Zn4CuRh5 (space group P4/mmm) was studied in DFT-r2SCAN, where its average Bader volume of Rh equals 16.0 Å3, its average Bader volume of Cu equals 10.5 Å3 and its average Bader volume of Zn equals 10.4 Å3.
Cu2HfCa (space group P4/mmm) was studied in DFT-r2SCAN, where its average Bader volume of Ca equals 14.8 Å3, its average Bader volume of Hf equals 15.5 Å3 and its average Bader volume of Cu equals 23.2 Å3.
Within DFT-r2SCAN, Sn4PdSr (space group Cmcm) is found to have an average Bader volume of Sr of 20.2 Å3, an average Bader volume of Pd of 21.8 Å3 and an average Bader volume of Sn of 28.4 Å3.
NbNiPt5 (space group P4/mmm) was studied in DFT-r2SCAN, where its average Bader volume of Nb equals 11.3 Å3, its average Bader volume of Ni equals 9.8 Å3 and its average Bader volume of Pt equals 17.5 Å3.